compound, space group, method, mass density [g/cm3], average distance from each atom to its closest neighbor [Å], length of lattice vector a [Å], cell parameter along the b axis [Å], c-axis length [Å], ⟨d⟩ from the Ta site to its 10 NNs [Å]
Ta2MoSi6, C222, r²SCAN, 8.212, 2.550, 4.706, 8.245, 6.528, 2.679